Compound; Space group; Theory; Formation energy [eV/atom]
monoclinic HfZrSi2O8; Pm, #6; SevenNet-l3i5 (machine-learned potential); -2.94